Simulation summary

* cubic Cs2AgRhCl6 (Fm-3m, no. 225): HISS+SOC calculated E_g 3.01 eV
* hexagonal LaTiSi3 (P63/mmc, no. 194): r2SCAN meta-GGA calculated E_g 0.00 eV
* tetragonal AgCuPS4 (I-4, no. 82), -3% (001) biaxial strain: r2SCAN meta-GGA calculated E_g 0.00 eV
* hexagonal Mg3Ir2RhSn3 (P-62m, no. 189), lattice parameters set to Mg3Ir2RhGa3 values: DFT (PBEsol) calculated E_g 0.00 eV
* SrFe2O6 (P-31m): DFT-LDA (remark: not the ground state) calculated E_g 0.00 eV
* monoclinic Cd4SbAs3Br4 (Cm, no. 8): HSE06+D3(BJ) (remark: doubtful: it relaxed to a cell whose proportions differ from the given one's by over 8%) calculated E_g 0.94 eV
* HfNbC (R3m), on the lattice of TiNbC: SOGGA calculated E_g 0.00 eV
* Ga3AlN4 (P3m1), -1.2% biaxial strain in the (0001) plane: HSE06 hybrid DFT calculated E_g 3.70 eV; vs measured: Al0.25Ga0.75N (alloy): optical gap 4.2 eV (film, nanostructure, 10 K, approximate absorption edge, waveguide layer in GaN quantum dot heterostructure, photoluminescence excitation)